Calculations on the gas-phase oxidative addition NbCp(CO)3 + NH3 → NbH(NH2)Cp(CO)3 with ωB97X-D3(BJ) yield a Hirshfeld atomic charge on niobium in reactant 1 of 0.40 e, a r(N-H) for the reacting bond of reactant 2 of 1.01 Å, a MBO of the reacting N–H bond in reactant 2 of 1.00 and a N Hirshfeld charge (reactant 2) of -0.33 e.